Within r2SCAN+U, SmMnAlO₅ (Pbam) (remark: 4f moments left out) is found to have a largest atomic moment of 2.59 μB, a magnetisation of 0.00 T and a lead of parallel spins over the best other order of -10 meV per magnetic atom.

Ni₃V₂O₈ (Cmce) was studied in r2SCAN meta-GGA, where its shear modulus equals 72 GPa and its Young's modulus equals 185 GPa.

Within r2SCAN meta-GGA, the (2 1 0) surface of orthorhombic Y₂TiO₅ (Pnma) is found to have an ionization potential of 6.6 eV.

Within r2SCAN meta-GGA, Sc3S4 (I4/mmm) is found to have a volume of 20 Å³ per atom.

Within r2SCAN0, pyrochlore Dy₂Sn₂O₇ (remark: 4f moments left out) is found to have a net moment of 0.0 μB per atom.

Within r2SCANh, BaTi₄O₉ (Pmmn) is found to have an electronic permittivity of 4.88, a lowest optical vibration at Γ of 49 cm⁻¹ and a highest vibration at Γ, with the longitudinal shift of 969 cm⁻¹.

Within r2SCAN+rVV10, the (1 1 1) surface of Zr₂CuGe₄ (Cmcm) is found to have a work function of 4.3 eV.

Within r2SCAN meta-GGA, the (100) surface of Mg3Se2S (Cmc21) is found to have a surface energy of 0.5 J/m².

Within r2SCAN meta-GGA, LaAu₂Al₃ (C2/m) is found to have a density of 8.48 g/cm³, an energy above competing phases of 33 meV/atom, a cohesive energy of 4.32 eV/atom and a states at Fermi level of 0.32 per eV per atom.

Pb₃TiO₅ (Pmm2) was studied in an optimally tuned hybrid with spin-orbit coupling, where its calculated band gap equals 2.7 eV.

Within a fit to the RPA's screening (on r2SCAN's bands), HgCd₂S₃ (Cc) is found to have an inverse range of the screening of 1.22 Å⁻¹.

In the lab, ZrSi (Pnma) shows a formation enthalpy of -35 kcal/mol, or -0.759 eV/atom (B27 orthorhombic). α-ZrSi (Pnma) was studied in r2SCAN meta-GGA, where its energy of formation equals -1.0 eV per atom.

Within r2SCAN meta-GGA, the (112̄0) surface of Ho₃Cd₈ (R3̄m) is found to have a work function of 4.1 eV.

Gd₅Y₃O₁₂ (I2₁2₁2₁) was studied in Boltzmann equation in r2SCAN (remark: without scattering by spins), where its ratio of the best direction's lattice thermal conductivity to the worst's at 300 K by the Boltzmann equation in r2SCAN equals 1.04, its lattice thermal conductivity in its worst direction at 300 K by the Boltzmann equation in r2SCAN equals 9.54 W/(m K) and its mean lattice thermal conductivity at 300 K by the Boltzmann equation in r2SCAN equals 9.76 W/(m K).

Within r2SCAN+rVV10, InAlSeS2 (Cmc21) is found to have a volume of 23 Å³ per atom.

Within r2SCAN meta-GGA, Hf3IrCu2 (P-3m1) is found to have an energy of formation of -0.5 eV per atom.

Within a model fitted to full electron-phonon transport (PBEsol, on bands fitted to HSE06's), ZnAlPS (R3m) is found to have a best power factor with electrons, as a mean over directions, by a model fitted to full matrix elements of 17 μW/(cm K²).

Ba3Nb4O12 (Im-3m) was studied in r2SCAN meta-GGA, where its shear modulus equals 114 GPa and its Young's modulus equals 286 GPa.

ReNi2 (Immm) was studied in r2SCAN meta-GGA, where its root-mean-square Fermi velocity equals 4.92 10⁵ m/s, its plasma frequency along a equals 6.56 eV, its plasma frequency along b equals 3.16 eV and its plasma frequency along c equals 2.69 eV.

The (0001) surface of TlHfTe₂ (R3̄m) was studied in r2SCAN meta-GGA, where its surface energy equals 0.0 J/m².

Within r2SCAN meta-GGA, K2CuP (Cmcm) is found to have a net moment of 0.0 μB per atom.

CuGePS (Pca2₁) was studied in r2SCANh, where its static permittivity equals 12.

Within G0W0@r2SCAN (with r2SCAN's spin-orbit coupling added), LiYSiO₄ (P2₁/c) is found to have a calculated least direct gap by G0W0 with spin-orbit coupling of 8.17 eV and a calculated excess of the least direct gap over the band gap by G0W0 with spin-orbit coupling of 0.00 eV.

Within r2SCAN+D4, Cd(OH)Cl (P-3m1) is found to have a calculated band gap of 2.6 eV.